Simulation summary

| crystal | symmetry | case | method | calculated band gap [eV] |
|---|---|---|---|---|
| GeSi₃ | R3m, no. 160 | (0001) biaxial strain, ε∥ = +1.6%, ε⊥ = 0 | GFN1-xTB (tight binding) | 0.35 |